First-principles data

ωB97M-V//ωB97X-D3(BJ) predicts that the gas-phase dissociative electron attachment e⁻ + HfEtCl → HfCl + C2H5⁻ (remark: not checked against measurements; the spin-orbit correction may lower a closed shell slightly too much) has a thermochemical threshold energy at 0 K of 3.15 eV. r²SCAN ΔSCF on r²SCAN+rVV10 geometries predicts that a surface Co atom (bonded to 9 Co, and to Cl of the adsorbate; 0.1 Å above the adsorbate-free surface's top heavy atom; one of 3 alike) beside reacted AlMe2Cl (split into CH3Al (on Co), CH3 (on Co) and Cl (on Co)) on clean Co(0001) surface (surface coverage 1.19 nm⁻²) (remark: its lab check passed, but had no case like this; other products may be lower; about the mean of a spin-split line) has a core-level Co 2p3/2 binding-energy shift (relative to the substrate's own line) of -0.15 eV, an initial-state part of the Co 2p3/2 shift (relative to the substrate's own line) of -0.15 eV and a final-state (screening) part of the Co 2p3/2 shift (relative to the substrate's own line) of 0.00 eV. PBE0-D3(BJ)//ωB97X-D3(BJ) gives the gas-phase ion-pair formation e⁻ + Rh(Me-amd)(C2H4)2 → Rh(Me-amd)(C2H4)⁻ + C2H4⁺ + e⁻ (Me-amd: N,N'-dimethylacetamidinato) (remark: not checked against measurements) a thermochemical threshold energy at 0 K of 11.12 eV. HSE06 on r²SCAN geometries predicts that a Ga atom (bonded to 4 O; 3.46 Å from the defect) at an O vacancy (charge +2; the missing O was bonded to 1 In, 2 Ga and 1 Zn; nearest metals Ga at 1.9 Å, Ga at 2.2 Å, Zn at 2.3 Å, In at 2.7 Å and Ga at 3.0 Å) in amorphous oxide with a metal composition of In:Ga:Zn = 2:3:1 (remark: such values missed their lab check; a learned potential made the glass) has a quadrupole coupling C_Q of ⁷¹Ga of -11.7 MHz. detailed balance with unit sticking on optB88-vdW//rev-vdW-DF2 predicts that Ru(0001) slab with adsorbed atomic Zn (remark: the same calculation in rev-vdW-DF2 missed its lab check on binding energies) has a log10 of the desorption rate constant in s⁻¹ (200 °C) of -2.7, a log10 of the desorption rate constant in s⁻¹ (300 °C) of 0.2 and a log10 of the desorption rate constant in s⁻¹ (400 °C) of 2.2. rev-vdW-DF2 gives the reaction of adsorbed MoO2Cl2 with adsorbed H to give adsorbed MoO2Cl and adsorbed HCl on Mo(110) pre-covered with 10.7 H atoms per nm² (cell cross-section 1.12 nm^2) (remark: this method missed its lab check on clean surfaces' barriers; only an estimate, as no saddle converged; the clean surface's value is doubtful) an energy of the transition state less that on the clean surface, both relative to the gas of 0.79 eV. hybrid DFT (HSE06) predicts that an O vacancy near the interface of HfO2/SiO2 on Si(001) (0.1 Å into the amorphous HfO2 from interface 2, the first interface of SiO2 with HfO2, at a site bonded to 2 Hf + 1 Si) (remark: one site in one model; one charge is only metastable; the glass itself may hold the carrier; a nearby site is lower; a lower state of another sort isn't counted; not converged with the cell's size; this method missed its lab check) has a transition level above valence band of Si (0/-1) of 1.49 eV, a transition level below conduction band of Si (0/-1) of -0.37 eV, a transition level above valence band of amorphous SiO2 (0/-1) of 5.00 eV, a transition level below conduction band of amorphous SiO2 (0/-1) of 2.48 eV, a transition level above valence band of amorphous HfO2 (0/-1) of 4.69 eV and a transition level below conduction band of amorphous HfO2 (0/-1) of 0.87 eV. optB88-vdW//rev-vdW-DF2 gives SiHCH2CHCH2* → CH2CHCH2* + SiH* on Si-terminated PtSi(011) (b < a < c) (remark: the same calculation in rev-vdW-DF2 missed its lab check; the saddle has no imaginary mode on a rigid slab) an activation barrier from the adsorbed reactant of 0.58 eV. PBEsol ΔSCF on r²SCAN+rVV10 geometries gives a surface N atom (bonded to 3 Si; 3.2 Å below the surface's top heavy atom) of amorphous Si3N4 surface with 4.3 NH2 and 4.3 NH groups per nm² (remark: its lab check passed, but had no case like this; one small patch, and a learned potential made the glass; the surface is metastable, as it has a lower form) a core-level N 1s binding energy (from the vacuum level, calibrated to one measured line) of 400.62 eV. r²SCAN on r²SCAN+rVV10 geometries gives the adsorbed product of the step MoO2Cl2 → MoO2Cl* + Cl* on bare (100)-oriented silicon surface with asymmetric dimers in a primitive (2×2) pattern (surface coverage 0.85 nm⁻²) (remark: the product may have lower forms) a shift of the vacuum level by the adsorbate (relative to the adsorbate-free surface) of 0.31 eV. HSE06-D3(BJ)//r²SCAN+rVV10 with a CCSD(T) cluster correction gives the etch step (*C)3SiH + HF(g) + H2O(g) → (*C)3SiF + H2(g) + H2O(g) (HF replacing H, with H2O as the proton's relay) on H-covered 4H-SiC(0001) with one adatom bound to each topmost Si (supercell cross-section 0.98 nm²) (remark: not checked against measurements; on the hexagonally stacked one of this polytype's two terraces) a co-adsorption energy of both molecules before reaction (negative if bound) of -0.57 eV, a reaction energy (from the separated reactants to the separated products) of -1.28 eV, a reaction energy (from the separated reactants to the adsorbed products, before desorption) of -1.52 eV and a desorption energy of both gaseous products of 0.24 eV. r²SCAN ΔSCF gives a defect pair of Al-site Si and Al-site Si (Si(Al)–Si(Al)) in α-aluminum(III) oxide (charge -2, atom: Si with 3 O at 1.64 Å and 1 Si at 2.17 Å, part of the defect) (remark: such values missed their lab check; the frozen core may make Si's shifts 10 to 20% too large) a core-level Si 2p binding-energy shift (relative to Si on Al's site at charge +1) of -3.55 eV, an initial-state part of the Si 2p shift (relative to Si on Al's site at charge +1) of -3.61 eV and a final-state (screening) part of the Si 2p shift (relative to Si on Al's site at charge +1) of 0.06 eV. ωB97X-D3(BJ) predicts that gaseous BHMe2 (name: dimethylborane) has a B-H distance (center to ligand) of 1.204 Å, a B-C distance (center to ligand) of 1.566 Å, a C-B-C angle of 123 degrees and a C-B-H angle of 119 degrees. DFT (PBEsol) gives cubic germanium (Fd-3m) (sheared along [-1-12] on (111), cell otherwise free to relax) (remark: past the first instability in r2SCAN) a true shear stress (at 24.5% shear strain) of 7.55 GPa and a true shear stress (at 28% shear strain) of 6.66 GPa. HSE06 (relaxed in HSE06) gives H at an interstitial site in amorphous InGaZnO4 formed by cooling at 270 K/ps (N = 168 atoms, sample 6, E_F − E_CBM = 0, with respect to ½H2) (remark: a learned potential made the glass; not checked against measurements; includes a lasting rearrangement of the glass) a formation energy at the most stable site (charge -1, as a hydroxyl beside two trapped electrons) of -0.46 eV. ωB97M-V//ωB97X-D3(BJ) gives the gas-phase dissociation GaF3(SMe2)⁻ (in loosely held pieces) → GaF3⁻ + Me2S (remark: not checked against measurements) a dissociation energy at 0 K of 0.59 eV.